First-principles data

* amorphous In-Ga-Zn-O (In:Ga:Zn = 3:2:1), O atom (bonded to 1 In, 1 Ga and 2 Zn; 3.87 Å from the defect) at interstitial H (charge +1; as a hydroxyl; nearest metals Ga at 2.5 Å, In at 2.6 Å, In at 2.8 Å, In at 3.1 Å and In at 3.3 Å): r2SCAN meta-GGA (remark: such values missed their lab check; a learned potential made the glass) oxygen-17 quadrupolar coupling C_Q -2.45 MHz, asymmetry parameter η of the electric field gradient tensor 0.34
* decomposition of adsorbed Mo(C6H6)2 to adsorbed Mo(C6H6) and adsorbed C6H6 on the Mo(111) surface: RPBE//rev-vdW-DF2 (remark: this method puts whole depositions too far uphill) Δ_rE for separately adsorbed species -3.66 eV
* baddeleyite-type hafnium(IV) oxide, pair made of a tungsten-for-hafnium substitution and an aluminum-for-hafnium substitution, charge -2, spin 3/2, about C1 symmetry, nucleus: Hf with 7 O at 1.99 to 2.29 Å, 3.83 Å from the atom with the most spin: PBEsol on HSE06 geometries site spin magnetisation (Voronoi-cell integration) 0.043 electrons
* surface of dried amorphous SiO2, with exposed Si atoms under strain and 1.4 free OH per square nanometre, intact adsorbed SiPh(OMe)3, coverage 0.69 × 10¹⁴ cm⁻²: r²SCAN on r²SCAN+rVV10 geometries (remark: one small patch, and a learned potential made the glass; the surface is metastable, as it has a lower form; at best metastable, as a reacted form is lower) vacuum level with the adsorbate relative to that of the adsorbate-free surface -1.06 eV
* cyclo[C(CH2CH3)(O)CHCCHCH]* + O* → cyclo[C(CH2CH3)(O)CHCCCH]* + OH* on Ir(100): RPBE//rev-vdW-DF2 reaction barrier referenced to the separately adsorbed reactants 1.27 eV
* amorphous In-Ga-Zn-O (In:Ga:Zn = 4:1:1), O atom (bonded to 2 In and 1 Ga at 1.85 to 2.17 Å), pristine, quenched model 7: r²SCAN with semicore states (remark: such values missed their lab check; a learned potential made the glass) oxygen-17 quadrupolar coupling C_Q 5.21 MHz
* beta-Si3N4 (P63/m), P on Si's site next to interstitial O, net spin 1 μB at charge 0 and 0 μB at charge -1: r2SCAN meta-GGA (remark: it has rearranged away from the named sites) mass-weighted lattice relaxation ΔQ between the 0 and -1 charge states 1.08 amu^½ Å, max. atomic displacement, 0/-1 0.11 angstrom
* reaction (CH3)2NNH2* → N(CH3)2* + NH2* on Rh(111) precovered with 1.9 (MeCp) per nm², in-plane cell area 1.57 nm²: harmonic transition-state theory on RPBE//rev-vdW-DF2 (remark: may be too fast, as any rise to the separated fragments isn't counted; the reactant is unbound in this method, so this means little) log10 of the rate constant of the forward reaction in s⁻¹ at 200 °C 7.6, log10 of the rate constant of the forward reaction in s⁻¹ at 300 °C 8.5, log10 of the rate constant of the forward reaction in s⁻¹ at 400 °C 9.1
* GaN (gallium mononitride) (P63mc, hexagonal), brittle cleavage along a (10-10) sheet of Y solutes occupying Ga lattice sites, wurtzite, 1.51 Y atoms/nm² (1 per 4 primitive surface cells), charge-neutral supercell, cleaved across an interlayer spacing of 1.84 Å, both faces terminated by Ga and N: PBEsol on rescaled r²SCAN geometries (remark: not checked against measurements) change in rigid work of separation per Y atom relative to the pure crystal -0.84 eV, peak cohesive stress in unrelaxed cleavage, approximated by the stress at r2SCAN's peak-stress opening 34.0 GPa, relative change in peak traction compared with the pure crystal, estimated at the r2SCAN peak opening -5.7 %
* 4H-SiC (P63mc), P on Si's site next to interstitial F, 4H polytype, charge +1, spin 1/2, on the quasi-cubic site of Si, about C1 symmetry, nucleus: Si with 4 C at 1.83 to 1.88 Å, 1.83 Å from the atom with the most spin: HSE06 hybrid DFT (remark: this charge is never the stable one; the isotropic part lacks core polarization) weakest principal silicon-29 hyperfine coupling 31.6 MHz, median-magnitude eigenvalue of A(²⁹Si) 32.1 MHz, largest-magnitude principal value of the ²⁹Si hyperfine tensor 34.0 MHz
* Si(CF3)(OH)2-OSiH3 + H3PO4 Si-O bond-cleavage step in water, on a cluster model of a low-κ film or silane monolayer, explicit solvation by 3 further H2O, 1 mol dm⁻³ etchant, associative mechanism as an alternative to the lowest route found: r²SCAN-D4/SMD//B3LYP-D4 (remark: this method missed its lab check) Gibbs free energy barrier at 25 °C (largest rise from the reactants or any preceding minimum) 37.7 kJ/mol
* corundum (aluminum(III) oxide), nickel interstitial defect, N↑ − N↓ equivalent to 1 μB at q = -1 and 0 μB at q = -2: DD-r²SCAN (remark: one charge is never the lowest (negative U); one vibration describes it poorly; the carrier changes its orbital on the way; such barriers missed their lab check, and real ones can be far lower) classical electron trapping barrier from configuration-coordinate potential energy curves, defect charge -1 before capture 0.01 eV, electron capture barrier from Marcus theory (initial charge state -1) 0.00 eV
* tetragonal (P4mm) BaTiO3(001) sandwiched between short-circuited Pt(001) electrodes, film of 25 cation planes ending in BaO, fcc Pt taking the film's in-plane lattice, abrupt single-domain model, at the interface with negative polarization bound charge: r²SCAN+rVV10 (remark: not checked against measurements) areal density of contacts between oxygen in the film and platinum in the electrode 6.4 per nm², minimum distance between O in the film and Pt in the electrode 2.10 angstrom, mean interfacial bond length between film O and electrode Pt 2.10 angstrom, areal density of contacts between barium in the film and platinum in the electrode 31.8 per nm², minimum distance between Ba in the film and Pt in the electrode 2.89 angstrom, mean interfacial bond length between film Ba and electrode Pt 3.55 angstrom
* amorphous In-Ga-Zn-O (In:Ga:Zn = 2:3:1), O atom (neighbours Ga at 1.94 Å (which has 5 O), In at 2.14 Å (6 O), Zn at 2.14 Å (4 O), In at 2.17 Å (6 O); 4.0 Å from the defect) at an O vacancy holding one H (charge +1; as H on metal; the missing O was bonded to 2 Ga and 1 Zn; nearest metals Ga at 1.7 Å, Ga at 1.7 Å, Zn at 2.6 Å, Ga at 3.5 Å and Zn at 3.5 Å): r²SCAN ΔSCF (remark: not checked against measurements; a learned potential made the glass; includes a lasting rearrangement of the glass; without the cell's charged background, about 0.2 eV higher per unit of positive charge) core-electron binding energy shift ΔCEBE of O 1s from the O mean in the defect-free film -0.06 eV
* O interstitial near the amorphous Al2O3/amorphous In3GaZn2O8 interface, 1.3 Å deep in the amorphous Al2O3 measured from interface #1, number of bonds: 2 to O for charge +2 e, 3 to Al for charge -2 e: r2SCAN meta-GGA (remark: one site in one model; a metastable level in HSE06; the glass itself may hold the carrier; includes a wider rearrangement of the stack; the defect moves or rebonds away from this site; not converged with the cell's size; its depth differs with its charge; the same calculation in HSE06 missed its lab check) (0/-1) charge transition level above the VBM of amorphous In3GaZn2O8 0.92 eV
* intermediate in the gas-phase exchange of ligands between NbI5 and Al(CH3)2Cl to give NbClI4 and Al(CH3)2I, singlet, with both the reactant and the product bonds: r²SCAN-D4//ωB97X-D3(BJ) (remark: not checked against measurements) 298 K enthalpy referenced to the isolated reactants -69.0 kJ/mol